According to DFT-PBEsol, tungsten replacing cadmium (WCd) in CdO (space group Fm-3m) (sublattice concentration 1/16) has a substitution energy E_sub of 0.09 eV.

According to DFT-r2SCAN, a (0001)-oriented slab of Pd3Ni (~9 Å thick, outermost Pd replaced by Co) has a WF of 4.76 eV.

According to SCAN, BePb3S4 (space group P-43m) has a mean density of states in a window of roughly ±0.4 eV centred on EF of 0.120 states/eV per atom.

According to DFT-r2SCAN, arsenic replacing silicon (AsSi) in wurtzite-stannite Cu2ZnSiSe4 (sublattice concentration 1/4) has a cell length a of 7.791 Å, a b of 6.804 Å, a lattice constant c of 6.484 Å, an average distance from the impurity site to the 4 nearest atoms of 2.511 Å and a per-atom volume change ΔV/V0 of 1.679 %.